r2SCAN+rVV10 predicts that a free-standing (011) slab of polar orthorhombic (Pca21) ZrO2 with 12 cation layers (polar direction c, 38 Å² surface cell with 1 F⁻ attached to the positive face and 1 O exchanged for F on the negative face) (remark: not checked against measurements) has an effective coordination number (ECoN) of cation layer 7 from the positive polar face of 6.8, an effective coordination number (ECoN) of cation layer 8 from the positive polar face of 6.8, an effective coordination number (ECoN) of cation layer 9 from the positive polar face of 6.7, an effective coordination number (ECoN) of cation layer 10 from the positive polar face of 6.7, an effective coordination number (ECoN) of cation layer 11 from the positive polar face of 6.8 and an effective coordination number (ECoN) of cation layer 12 from the positive polar face of 5.2. r2SCAN+rVV10 predicts that a free-standing (101) slab of polar orthorhombic (Pca21) Hf0.5Zr0.5O2 with 8 cation layers (c as the polar axis, Hf and Zr alternating plane by plane, each face of the 37 Å² slab cell carrying 3 × (NH instead of O)) (remark: not checked against measurements; it may have no barrier to the lower form; only metastable) has an effective coordination number (ECoN) of cation layer 7 from the positive polar face of 6.3 and an effective coordination number (ECoN) of cation layer 8 from the positive polar face of 5.0.